According to transition-state theory on optB88-vdW//r2SCAN+rVV10, the reaction HfCl4 → HfCl3* + Cl* on bare Mo(110) (1.12 nm² cell, gas at 10 Pa) (remark: r2SCAN+rVV10 missed its lab check on sticking probabilities; an unconfirmed saddle; the product is barely a minimum; with estimated vibrations) has a log10 of the rate constant of the reverse reaction in s⁻¹ at 250 °C of 12.7. At the scalar-relativistic r2SCAN level, an isolated neutral Mo–Cs atom pair (spin treatment: unrestricted, state: lowest found) shows an expectation value of the total spin-squared operator S² at r = 0.35 Å of 0.75, an expectation value of the total spin-squared operator S² at r = 0.4 Å of 3.76, an expectation value of the total spin-squared operator S² at r = 0.45 Å of 3.76, an expectation value of the total spin-squared operator S² at r = 0.5 Å of 3.76, an expectation value of the total spin-squared operator S² at r = 0.6 Å of 0.75 and an expectation value of the total spin-squared operator S² at r = 0.7 Å of 3.79.